Computed values

CuNiVO₄ (copper nickel vanadium oxide) (space group No. 63); r²SCAN+rVV10; energy of formation: -1.76 eV/atom